Simulation summary

MoSi2(110) surface step (CH3)3CNH(a) → (CH3)3CN(a) + H(a) (tetragonal phase, Mo/Si-terminated) by optB88-vdW//rev-vdW-DF2 (remark: the same calculation in rev-vdW-DF2 missed its lab check) => activation barrier from the adsorbed reactant 0.71 eV
*CHNH2 → *CHNH + *H over Ni(111) by rev-vdW-DF2 (remark: this method missed its lab check) => activation barrier from the adsorbed reactant 0.90 eV
As on Se's site in free-standing monolayer InSe by rev-vdW-DF2 (remark: a lower bound, as the guest's own compounds aren't counted; not checked against measurements) => formation energy when neutral (In-rich, with As from solid As) 0.87 eV, formation energy when neutral (Se-rich, with As from solid As) 1.75 eV
a-Ga-Zn-O (cation ratio Ga:Zn = 1:5), Zn atom (bonded to 4 O; to 5 O without the defect; 4.00 Å from the defect) at interstitial H (charge -1; as H on metal; nearest metals Zn at 1.6 Å, Zn at 1.7 Å, Zn at 3.2 Å, Zn at 3.2 Å and Zn at 3.2 Å) by LAK on r²SCAN geometries (remark: such values missed their lab check; a learned potential made the glass; usually not the lowest form at this charge; the sign means little, as η is near 1) => quadrupole coupling C_Q of ⁶⁷Zn -41.8 MHz